Ni$_4$Ca$_7$Si$_{13}$ in P4/m, tetragonal by r²SCAN -> number of electrons in occupied 3d states per Ni atom 8.9, occupied Ni 3d band centre relative to E$_F$ -2.53 eV, number of electrons in occupied 3p states per Si atom 3.2, occupied Si 3p band centre relative to E$_F$ -3.02 eV
SnGa$_2$Ag$_3$ in Cmcm, orthorhombic by r²SCAN -> number of electrons in occupied 4d states per Ag atom 9.7, occupied Ag 4d band centre relative to E$_F$ -5.30 eV, number of electrons in occupied 4s states per Ga atom 1.4, occupied Ga 4s band centre relative to E$_F$ -5.94 eV, number of electrons in occupied 4p states per Ga atom 2.2, occupied Ga 4p band centre relative to E$_F$ -3.36 eV
Al$_2$Eu$_3$Ge$_4$ in C2/m, monoclinic by r²SCAN -> number of electrons in occupied 5d states per Eu atom 1.6, occupied Eu 5d band centre relative to E$_F$ -3.19 eV, number of electrons in occupied 4f states per Eu atom 6.9, occupied Eu 4f band centre relative to E$_F$ -0.36 eV, number of electrons in occupied 3p states per Al atom 1.9, occupied Al 3p band centre relative to E$_F$ -4.34 eV
Cu$_{12}$Hf in I4/mmm, tetragonal by r²SCAN -> number of electrons in occupied 5d states per Hf atom 3.1, occupied Hf 5d band centre relative to E$_F$ -2.80 eV, number of electrons in occupied 3d states per Cu atom 9.8, occupied Cu 3d band centre relative to E$_F$ -3.20 eV